DFT results

| compound | space group | functional | remark | ΔH_mix relative to SnO2 (P42/mnm) and VO2 (P42/mnm) [meV atom⁻¹] |
|---|---|---|---|---|
| V3SnO8 | Immm | HSEsol | doubtful: the cell and its end members may not have kept one structure | -15.28 |